Q: What does DFT (LDA) give for the neutral O self-interstitial in titanium vanadium oxide (TiVO₄) (Cmmm, orthorhombic) (24-atom supercell, elemental reference states)?
A: The formation energy is 0.49 eV.

Task: estimate the r2SCAN+rVV10 result for the neutral Sc self-interstitial in scandium aluminum nitride (ScAl₂N₃) (P6₃mc, hexagonal) (48-atom supercell, elemental reference states) (remark: doubtful: it includes the strain energy of another functional's geometry).
Answer: formation energy 5.91 eV